Compound  Symmetry  Case  Method  Remark  Result
RhCo  P2/m  (001) surface, 6.3 Å film  DFT (PBEsol)  -  mean distance to the nearest neighbour 2.495 Å; distance between the film's outermost nuclei 4.235 Å; shortest distance between two atoms 2.463 Å
Cu2Cr3TaS8  P2/m  Cd substituting for Cu, 1 in 4  r2SCAN meta-GGA  not the ground state  lattice constant a 6.088 Å; lattice constant b 6.989 Å; lattice constant c 5.969 Å; mean distance from the doped site to its 6 nearest neighbours 2.673 Å; change in volume per atom 5.904 %
monoclinic Cs<sub>2</sub>ZrCl<sub>4</sub>Br<sub>2</sub>  #12  -  MACE-MPA-0 (machine-learned potential)  without LO-TO splitting  highest zone-center phonon frequency 288 cm⁻¹
tetragonal Ag<sub>3</sub>Ga<sub>2</sub>AlS<sub>6</sub> (silver gallium aluminum sulfide)  #82  -  PET-OMat-S+D3(BJ) (machine-learned potential)  -  bulk modulus 69 GPa